Q: What does r2SCAN give for TiPt5Si in No. 123?
A: The V/N is 15.2 Å3/atom.